[PBE0-D3(BJ) on r2SCAN+rVV10 geometries] hydrogenated amorphous Si network (H12Si108) in which 10% of the atoms are H, reaction Si-H + H2S → Si-SH + H2 of one molecule with one Si-H bond, one 1.49 Å bond taken as representative, with the attacked Si bonded to 2 H and 2 Si and the leaving H bonded to 1 Si (remark: a learned potential made the glass): calculated Eg(Γ) before the molecule arrives = 2.23 eV, calculated Eg (supercell, Γ, pre-reaction complex) = 2.22 eV, calculated supercell bandgap at the Γ point in the transition state = 2.23 eV, calculated supercell band gap at Γ in the product state = 2.25 eV
[r²SCAN] Al2MgO4 spinel, Ir_{Mg} defect: Q_Bader(Ir), q = +3 = 1.89 e, Q_Bader(Ir), q = +2 = 1.64 e, Q_Bader(Ir), q = +1 = 1.35 e, Q_Bader(Ir), q = 0 = 0.99 e, Q_Bader(Ir), q = -2 = -0.28 e, Q_Bader(Ir), q = -3 = -0.89 e
[finite-field PBEsol] a-InGaZnO4 terminated by OH at an areal density of 6.9 nm⁻², those unreacted O-H bonds that were held in place (7 per cell) around the step O-AlMe(OiPr)* + H2O → O-Al(OH)(OiPr)* + CH4 (earlier: AlMe2(OiPr) monomer binds at O-H and loses Me as CH4), simulation cell of 1.2 nm² (remark: not checked against measurements; one small patch, and a learned potential made the glass; the product may have lower forms; each bond is taken as a local mode): total infrared stretching intensity after the reaction step, polarised perpendicular to the surface = 58 km/mol
[HSE06] 4H-SiC [P63mc, hexagonal], C_{Si}–C_{Si} pair, lowest-energy structure taken separately for each charge (remark: a charge isn't stable at this strain; not checked against measurements): change in defect formation energy at -1.5% volumetric strain under hydrostatic deformation, charge state +1, Fermi level at the VBM = -349 meV, formation enthalpy change of the defect in charge state +1 with -2% equibiaxial strain in the (001) plane, Fermi energy at the valence-band edge = -712 meV
[r2SCAN+rVV10//rev-vdW-DF2] reaction Ru(EtCp)(dmpd)* + O* → Ru(dmpd)* + cyclo[C(CH2CH3)CHCH(O)CHCH]* on Ru(10-11), dmpd: 2,4-dimethylpentadienyl (remark: this method puts whole depositions too far uphill): energy change of the surface reaction, each species adsorbed on its own = -2.41 eV
[HSE06] an O vacancy with added N near the interface of amorphous HfO2 on amorphous SiO2 (model 2), 1.0 Å into the amorphous HfO2 from interface 1 (remark: one site in one model; a lower structure may be missing; includes a wider rearrangement of the stack; an unsure charge correction; not checked against measurements): energy released on binding a free N atom, with the Fermi level at the valence-band maximum of amorphous HfO2 = 7.46 eV
[ωB97M-V//r2SCAN+rVV10] bare monoclinic HfO2(-111), etch step *HfCl + HCl(g) → *HfCl-Cl + H (on 1 O), where Cl is shared with Hf (HCl splitting its H-Cl bond; once the site has reacted with 1 HCl), 1.31 nm² cell (remark: not checked against measurements; a higher saddle may lie on the way; a lower path may exist; the saddle covers only a later part of the step): Ea from the initial state of the path = 0.32 eV, transition state energy with respect to the separated reactants = -0.81 eV
[HSE06] alpha-quartz SiO2 [P3221], Sn on Si's site next to a vacancy of Si, net spin 1 μB at charge -1 and 0 μB at charge -2, in a metastable form at charge -2 (remark: the same atoms are lower as another defect; it has rearranged away from the named sites; one vibration describes it poorly; such barriers missed their lab check, and real ones can be far lower): Eb,n (classical, CC diagram, q = -1 before capture) = 2.37 eV, Marcus activation energy for electron capture by the defect in charge state -1 = 0.76 eV
[rev-vdW-DF2] uncovered (0001) surface of the hexagonal phase of La2O3, ordered monolayer of the thiol C12H26S (R-SH → RS* + H*, R = dodecyl, H* on a surface anion), surface density 4.99 molecules per nm², 2 in each cell (remark: includes a rearrangement of the surface): total number of gauche linkages in the tails = 0 per cell, number of adsorbate–surface bonds averaged over the molecules = 3 per molecule, mean molecule–substrate sulfur–lanthanum bond distance = 3.08 Å
[HSE06] corundum (Al2O3), C_{Al}–Zn_{Al} pair, charge +1, spin 1/2, about C1 symmetry, nucleus: O with 4 Al at 1.87 to 2.02 Å, 2.53 Å from the atom with the most spin: smallest-magnitude principal value of the ¹⁷O hyperfine tensor = 1.42 MHz, intermediate-magnitude principal value of the ¹⁷O hyperfine tensor = 1.50 MHz, principal component of A(¹⁷O) with the largest absolute value = -43.7 MHz, core-polarisation term of the isotropic ¹⁷O HFCC = 12.4 MHz
[LDA] (Bi, Li) co-doped BaTiO3 perovskite (1 Bi and 1 Li on Ba sites per 8 f.u.), most stable configuration found, fully relaxed, P4mm symmetry, pseudocubic a ≤ b ≤ c (remark: the same calculation in r2SCAN+rVV10 missed its lab check; the cell is polar, so this may be a frozen ferroelectric's response): soft-mode frequency along the a axis = 70 cm^-1, soft phonon frequency for polarization along b = 70 cm^-1, polar soft-mode frequency ωSM along c = 177 cm^-1, soft-mode share of the a-axis lattice permittivity = 0.12, Δε_soft/ε_ion along b = 0.12, fraction of the c-axis ionic permittivity due to the soft mode = 0.26
[r²SCAN] ZrB2 [P6/mmm, hexagonal], vacancy-assisted manganese migration, on the Zr sublattice, in a pair with one Zr vacancy (remark: this method missed its lab check; may not be converged with the cell's size): diffusion activation energy at constant vacancy concentration = 5.08 eV